| Formula | Symmetry | Theory | VRH shear modulus G [GPa] | Polycrystalline Young's modulus (Hill) [GPa] | C$_{11}$ [GPa] | C$_{12}$ [GPa] | C$_{13}$ [GPa] | C$_{33}$ [GPa] |
|---|---|---|---|---|---|---|---|---|
| Mg$_3$HfNi$_4$ | P4/mmm, no. 123 | MACE-MPA-0 (machine-learned potential) | 41.33 | 107.0 | 120.2 | 74.00 | 69.38 | 116.6 |